Calculated properties

(0001)-oriented BiScTeO₆ surface (P3̄1c, trigonal)
functional: r2SCAN meta-GGA
surface energy: 0.7 J/m2

(031̄)-oriented Sc₁₂Ti₅N₁₈ surface (P1̄, triclinic)
functional: r2SCAN meta-GGA
surface energy: 1.4 J/m2

(112̄0)-oriented Ti₂SiC MAX phase surface
functional: r2SCAN meta-GGA
surface energy: 2.5 J/m2

(100)-oriented NaMg₂BiSe surface (P2₁/c, monoclinic)
functional: r2SCAN+rVV10
surface energy: 0.3 J/m2

CuSeF (P-1), (1-10) surface
functional: r2SCAN meta-GGA
surface energy: 0.3 J/m2

NdZrCrB6 (Pbam), (010) surface
functional: r2SCAN meta-GGA
surface energy: 2.6 J/m2

Nb6InSb (Pm-3), (221) surface
functional: r2SCAN meta-GGA
surface energy: 2.0 J/m2

Co2Sn3Se3 (R-3), (31-42) surface, no spin
functional: r2SCAN meta-GGA
surface energy: 0.9 J/m2

(010)-oriented RbTlGa₂Te₃ surface (P2/m, monoclinic)
functional: r2SCAN+rVV10
surface energy: 0.3 J/m2

(012̄)-oriented ordered Sb₂Se₂.₂₅S₀.₇₅ surface (P1̄, triclinic)
functional: r2SCAN+rVV10
surface energy: 0.3 J/m2

(110)-oriented Ba₈In₈O₁₉ surface (Cm, monoclinic)
functional: r2SCAN meta-GGA
surface energy: 0.9 J/m2

(100)-oriented Pb₃ZnO₄ surface (I4̄3m, cubic)
functional: r2SCAN meta-GGA
remark: perhaps lowered by a distortion
surface energy: 0.4 J/m2

(101̄2)-oriented MgTeS₃ surface (P6₃, hexagonal)
functional: r2SCAN+rVV10
surface energy: 0.5 J/m2

(213̄1)-oriented ZrSnO₃ surface (R3m, rhombohedral)
functional: r2SCAN meta-GGA
surface energy: 0.9 J/m2

(110)-oriented LiBa₂C₃F surface (P4/mbm, tetragonal)
functional: r2SCAN meta-GGA
remark: perhaps lowered by a distortion
surface energy: 0.7 J/m2

PrSb3S6 (P21/m), (001) surface
functional: r2SCAN+rVV10
surface energy: 0.3 J/m2

(112̄0)-oriented GaAl₂Si₂As₃ surface (P6₃mc, hexagonal)
functional: r2SCAN+rVV10
surface energy: 1.1 J/m2

(100)-oriented BaSr₇Ga₄Nb₄O₂₄ surface (P4̄, tetragonal)
functional: r2SCAN meta-GGA
surface energy: 1.4 J/m2

(105)-oriented HfNb₁₂O₂₉ surface (I4̄m2, tetragonal)
functional: r2SCAN meta-GGA
surface energy: 0.9 J/m2

ZrCoIn (P-62m), (20-21) surface
functional: r2SCAN meta-GGA
surface energy: 1.7 J/m2

(112̄3)-oriented Li₂In₃Ge₃ surface (P6₃cm, hexagonal)
functional: GGA-PBEsol
surface energy: 0.7 J/m2

Co5Ge2B (I4/mcm), (111) surface
functional: r2SCAN meta-GGA
surface energy: 1.7 J/m2

(101̄2)-oriented Mo₂AlSi₃ surface (P3₁12, trigonal)
functional: r2SCAN meta-GGA
surface energy: 2.3 J/m2

(031)-oriented B₂O₃NH₃ surface (P2₁, monoclinic)
functional: r2SCAN+rVV10
surface energy: 0.2 J/m2